| crystal | symmetry | case | theory | remark | result |
|---|---|---|---|---|---|
| Ni<sub>2</sub>Ag<sub>3</sub> | R-3m | - | DFT (r2SCAN) | - | D<sub>calc</sub> 9.975 g/cc; mean nearest-neighbor separation 2.687 angstrom; a 2.760 angstrom; c-axis lattice parameter 33.39 angstrom; mean distance between the nickel site and the 12 closest atoms 2.724 angstrom |
| MgSc<sub>2</sub>HfN<sub>4</sub> | P2/m | +1% uniaxial strain along [100] | optB88-vdW | - | mean density of states in a window of roughly ±0.2 eV centred on E<sub>F</sub> 0.032 states/eV per atom |
| Pd<sub>5</sub>ZnAs | P4/mmm | on the lattice of Pd5ZnP | hybrid DFT (HSE06) | - | mean density of states in a window of roughly ±0.2 eV centred on E<sub>F</sub> 0.245 states/eV per atom |
| YHfSbO6 | P312 | - | DFT (PBEsol) | - | volume per atom 13.1 Å³ per atom |
| SrPd<sub>2</sub>Zn | R-3m | - | DFT (r2SCAN) | - | volume per atom 21.7 Å³ per atom |
| MoRuIrO6 | P3m1 | -1% biaxial strain in the (0001) plane | mBEEF | - | mean density of states in a window of roughly ±0.2 eV centred on E<sub>F</sub> 0.272 states/eV per atom; near-E<sub>F</sub> spin polarization 8.16 %; maximum atom-resolved spin moment 1.792 μB; ΔE vs. the undeformed cell 3.634 meV/atom; direction-averaged in-plane stress σ<sub>ip</sub> (positive for tension) -5.293 GPa |
| Ga<sub>2</sub>AlN<sub>3</sub> | I-4m2 | +0.8% uniaxial strain along [110] | DFT (r2SCAN) | without LO-TO splitting | maximum zone-center phonon frequency (no LO-TO splitting) 751 1/cm |
| SrAg<sub>2</sub>GaGe | I4mm | - | DFT (r2SCAN) | - | ab-plane electron-phonon resistivity at 300 K 23.93 uOhm cm; c-axis ρ<sub>e</sub>-ph at 300 K 10.33 uOhm cm; electron-phonon coupling constant λ 0.433; electronic mean free path ℓ at 300 K 9.094 nm |
| SbAs<sub>3</sub>S<sub>2</sub>Se<sub>4</sub> | Cm | - | r2SCAN+D3(BJ) | - | harmonic mean of the directional hole effective masses 0.357 m_e; highest Γ-point phonon frequency of the simulation cell 323.0 1/cm |
| In3YSb2Te6 | Cm | - | DFT (PBEsol) | - | volume per atom 32.2 Å³ per atom |
| TiMoSi<sub>3</sub>C<sub>5</sub> | P3m1 | -1% biaxial strain in the (0001) plane | DFT (r2SCAN) | - | ε<sub>⊥</sub> (normal to the (0001) plane) 0.500 % |
| Ga<sub>4</sub>NP<sub>2</sub>As | Cm | -1.2% biaxial strain in the (001) plane | SevenNet-0 (machine-learned potential) | - | lowest Γ-point phonon frequency excluding acoustic modes (imaginary reported as negative) 69.67 1/cm |